Task: estimate the DFT-PBEsol result for Cu3BiY2O6 (space group C2/m, no. 12).
Answer: mixing enthalpy with respect to R-3m YCuO2 and R-3m BiCuO2 -10.06 meV/atom